When cluster of 5 Bi atoms on Ta(110) (most stable of the structures adsorbed flat) is calculated with r²SCAN+rVV10, the shortest Bi-Bi distance in the cluster is 3.20 Å, the shortest distance to a surface Ta atom is 2.84 Å, the net atomic charge summed over the cluster, Bader method is -1.93 e, the cluster net spin magnetic moment from Hirshfeld analysis is 0.0 μB and the metal–support adhesion energy of the whole cluster, with the free cluster held in its adsorbed shape (positive if bound) is 16.38 eV.
We ran r²SCAN with semicore states on an O atom (bonded to 2 In and 1 Ga at 1.79 to 2.17 Å) in glassy InGaZnO4 (pristine, quenched model 4) (remark: such values missed their lab check; a learned potential made the glass) and found that its nuclear quadrupole coupling constant C_Q of ¹⁷O is 3.73 MHz.
When a CH3C(C)CH adsorbate on γ-phase TiAl(110) with Al termination is calculated with rev-vdW-DF2, the shortest C–Al bond length between adsorbate and surface is 2.04 Å, the shortest C–Ti bond length between adsorbate and surface is 2.13 Å, the r_max(C–C), adsorbate-internal bonds is 1.51 Å and the C–H bond length in the adsorbate is 1.10 Å.
We ran optB88-vdW//rev-vdW-DF2 on (CH3)3CN* on Mo(111) (A = 1.2 nm²) (remark: not checked against measurements) and found that its mean formation energy per adsorbate at 0.8 per nm², referenced to CH4(g), NH3(g) and H2(g) is 1.36 eV, its mean formation energy per adsorbate at 1.7 per nm², referenced to CH4(g), NH3(g) and H2(g) is 1.35 eV, its mean formation energy per adsorbate at 2.5 per nm², referenced to CH4(g), NH3(g) and H2(g) is 1.40 eV, its mean formation energy per adsorbate at 3.3 per nm², referenced to CH4(g), NH3(g) and H2(g) is 1.43 eV and its mean formation energy per adsorbate at 4.2 per nm², referenced to CH4(g), NH3(g) and H2(g) is 1.81 eV.